Simulation summary

compound & symmetry & case & theory & remark & result \\
\hline
COH(a) → CO(a) + H(a) on the Al-terminated (100) face of NiAl & - & - & harmonic transition-state theory on rev-vdW-DF2 & this method missed its lab check on barriers; only an estimate, as no saddle converged & base-10 logarithm of the forward reaction rate constant in s⁻¹ at 200 °C 5.9; base-10 logarithm of the forward reaction rate constant in s⁻¹ at 300 °C 7.0; base-10 logarithm of the forward reaction rate constant in s⁻¹ at 400 °C 7.7; log10 of the reverse reaction rate per site in s⁻¹ at unit coverages and 300 °C -4.5 \\
β-Si3N4 & P63/m & Hf on Si's site next to Hf on Si's site, charge 0, atom: Hf with 5 N at 1.98 to 2.65 Å, part of the defect & PBEsol ΔSCF on r²SCAN geometries & such values missed their lab check, which had only other elements; the frozen core may make Hf's shifts 10 to 20% too large & ΔE$_B$(Hf 4f) relative to Hf_Si (q = 0) -0.14 eV \\